DFT results

Formula & Space group & Case & Functional & Result \\
\hline
bcc Sn & Im-3m & pressure: 3 GPa & HSE06 & density of states within about 0.2 eV of the Fermi level 0.488 states/eV per atom; mean Fermi velocity 17.57 10⁵ m/s \\
γ-MoC & P-6m2 & +3.6% shear strain between [0001] and [11-20] & PBEsol & density of states within about 0.2 eV of the Fermi level 0.218 states/eV per atom; mean Fermi velocity 5.630 10⁵ m/s; energy relative to the unstrained cell 11.40 meV/atom; shear stress 9.953 GPa \\